Q: What does DFT-HSE06 give for aluminum-doped tetragonal Hf₀.₅Zr₀.₅O₂ (space group P42/nmc) with Al on 6.25% of its cation sites and compensating vacancies on 1.56% of its O sites (zero stress, one Hf₁₅Zr₁₅Al₂O₆₃ special quasirandom structure (SQS)) (remark: not checked against measurements; the tetragonal cell is distorted, and is tetragonal only on average)?
A: The pseudocubic short-axis length is 5.068 angstrom, the b_pc (a_pc ≤ b_pc ≤ c_pc) is 5.068 angstrom and the longest edge of the pseudocubic cell is 5.218 angstrom.